DFT results

Compound  Space group  System  Theory  Remark  Result
Hf2Zr2NbN5  I4mm  -  PBEsol  -  density of states within about 0.2 eV of the Fermi level 0.299 states/eV per atom; shear modulus (Hill average) 165.3 GPa; Young's modulus (Hill average) 415.4 GPa; elastic constant C11 509.1 GPa; elastic constant C12 245.0 GPa; elastic constant C13 110.4 GPa
FeRh₂Al₈  -  (001) thin film, ≈11-Å-thick layer with the outermost Al substituted by Ga, indices in the ordered crystal's lattice basis  HSE06  doubtful  spin polarisation near the Fermi level 6.53 %
AuSnSb  P3m1, no. 156  neutral Va_Au, supercell size: 27 atoms  r2SCAN+SOC  -  density of states within about 0.4 eV of the Fermi level 0.499 states/eV per atom
BaGa  I4/mmm, no. 139  -  PBEsol  -  volume 30.8 Å³/atom
Cs3K2LiBi2  R-3m  -  PBEsol  -  elastic constant C44 3.75 GPa; highest zone-centre vibration of the computed cell 423.5 cm⁻¹; Poisson's ratio (Hill average) 0.265; longitudinal speed of sound in a polycrystal 2.118 km/s; transverse speed of sound in a polycrystal 1.197 km/s; elastic Debye temperature 113.7 K
Pb₄SnSe₅ (100) surface  C2/m, no. 12  thickness t = 6.2 Å  HSE12  doubtful: it includes the strain energy of another functional's geometry  surface energy 0.41 J/m2
Zr₃RuZn₂  P4/mmm, no. 123  -  HSE06  -  bulk modulus 135 GPa
CoNi₂Cu  P4/mmm, no. 123  -  PET-OMat-S (machine-learned potential)  -  volume 11.0 Å³/atom
L10 VPt (101) surface  -  thickness t = 19.8 Å  HSE06  -  density of states within about 0.2 eV of the Fermi level 0.602 states/eV per atom
Zr₂Fe₈Si₃Ge  Amm2, no. 38  -  PBEsol  -  bulk modulus 213 GPa
cubic samarium dihydride  -  -  r2SCAN  -  density of states within about 0.2 eV of the Fermi level 1.730 states/eV per atom; mean Fermi velocity 0.448 10⁵ m/s; spin polarisation near the Fermi level 95.71 %; largest spin moment on one atom 5.452 μB
Sr₃Zn₁₁  Immm, no. 71  -  rev-vdW-DF2  -  density of states within about 0.4 eV of the Fermi level 0.414 states/eV per atom